Computed values

According to DFT (r2SCAN), the Re(Zr) defect in ordered Hf0.5Zr0.5O2 (P21, monoclinic) (chemically ordered alloy) has a Bader charge of the Re atom (defect charge +3) of 3.06 e, a Bader charge of the Re atom (defect charge +2) of 2.83 e, a Bader charge of the Re atom (defect charge +1) of 2.59 e, a Bader charge of the Re atom (defect charge 0) of 2.27 e, a Bader charge of the Re atom (defect charge -1) of 1.85 e and a Bader charge of the Re atom (defect charge -2) of 1.41 e.